Q: What does PBEsol give for Si at the coincidence interface of Ir(111) with Si-terminated 3C-SiC(111) (one solute atom per 0.77 nm², matched at 4:3 surface cells, rotated by 30°, SiC strained by 1.9% and 1.9%) (remark: the same calculation in r2SCAN missed its lab check; an idealized interface, with no sites tried inside the SiC; the conductor would break within itself first)?
A: The Rice-Wang embrittlement energy per solute atom, signed negative for embrittlers and positive for cohesion enhancers, solute ending up on the Ir fracture surface is -0.39 eV.

Task: estimate the RPBE result for the Al$_{3}$Sc(111)/Ti-terminated TiN(111) coincidence interface with an interstitial H atom (one solute atom per 0.87 nm², matched at 1:4 surface cells, rotated by 0°, TiN strained by -3.4% and -3.4%) (remark: the same calculation in r2SCAN missed its lab check; an idealized interface, with no sites tried inside the TiN; the conductor would break within itself first).
Answer: ΔW$_{sep}$ per solute atom (Rice-Wang), solute on the TiN fracture surface, negative for embrittlement -0.66 eV

Q: What does RPBE give for Ti at the Σ19 (116) symmetric tilt grain boundary about [1$\bar{1}$0] in bcc Mo (one solute atom per 0.61 nm²) (remark: only its sign in r2SCAN was checked against measurements)?
A: The Rice-Wang strengthening energy per solute atom (positive = strengthening, negative = embrittling), solute left at its as-cleaved site is 0.15 eV.

Q: What does RPBE give for B at the coincidence interface of Ir(111) with Ti(0001) (one solute atom per 1.02 nm², matched at 16:13 surface cells, rotated by 13.9°, Ti strained by 2.7% and 2.7%) (remark: the same calculation in r2SCAN missed its lab check; an idealized interface, with no sites tried inside the Ti; the interface's composition is only metastable; the conductor would break within itself first)?
A: The Rice-Wang embrittlement energy per solute atom, signed negative for embrittlers and positive for cohesion enhancers, solute ending up on the Ti fracture surface is 0.22 eV.

Task: estimate the r2SCAN result for Sn substitution for Al at the (101)[010] symmetric tilt GB in CuAl$_{2}$ (θ phase) (one solute atom per 0.92 nm²) (remark: not checked against measurements; a lower structure of the clean boundary exists).
Answer: change in Griffith work of interfacial separation per solute atom (Rice-Wang, negative if embrittling), solute at the energetically preferred site on either fracture surface -0.76 eV, W$_{sep}$(segregated) − W$_{sep}$(clean), solute at the lowest-energy site on either fracture surface -0.13 J/m2 and free-surface segregation energy ΔE$_{seg}$^FS in CuAl$_{2}$, relative to the solute on a substitutional bulk site, for the most stable site on either fracture surface (negative = segregation favored) -1.14 eV

Task: estimate the PBEsol result for boron solute at the Σ11[1$\bar{1}$0](113) symmetrical tilt grain boundary in face-centered cubic copper (one solute atom per 0.85 nm²) (remark: only its sign in r2SCAN was checked against measurements).
Answer: change in Griffith work of interfacial separation per solute atom (Rice-Wang, negative if embrittling), solute at the energetically preferred site on either fracture surface 0.36 eV

Task: estimate the RPBE result for fcc Rh Σ3(111)[1$\bar{1}$0] symmetrical tilt grain boundary with N solute (one solute atom per 0.75 nm²) (remark: only its sign in r2SCAN was checked against measurements).
Answer: change in Griffith work of interfacial separation per solute atom (Rice-Wang, negative if embrittling), solute at the energetically preferred site on either fracture surface -2.17 eV

Q: What does RPBE give for Co at the Cu/TaN coincidence phase boundary, (111) plane of Cu against the N-terminated (0001) plane of WC-type TaN (one solute atom per 0.66 nm², matched at 4:3 surface cells, rotated by 30°, TaN strained by -0.6% and -0.6%) (remark: the same calculation in r2SCAN missed its lab check; an idealized interface, with no sites tried inside the TaN; the fracture surfaces are metastable)?
A: The Rice-Wang embrittlement energy per solute atom, signed negative for embrittlers and positive for cohesion enhancers, solute ending up on the Cu fracture surface is 0.46 eV.